Formula  Symmetry  System  Method  Remark  Energy difference ΔE with respect to the P3m1 arrangement having 33% dissimilar-atom pairs [meV/atom]
trigonal MgZnO2  P3m1, trigonal  P3m1 order with 50% unlike pairs  PBEsol+D3(BJ)  doubtful: it includes the strain energy of another functional's geometry  -2.854
trigonal Cd2SSe  P3m1, trigonal  P3m1 order with 17% unlike pairs  DFT-PBEsol  -  -0.313
trigonal CoZnO2  P3m1, trigonal  P3m1 order with 17% unlike pairs  DFT-PBE  doubtful: it includes the strain energy of another functional's geometry  -7.330
Cd2ZnTe3  P3m1  P3m1 order with 17% unlike pairs  bond-order (force field)  -  1.408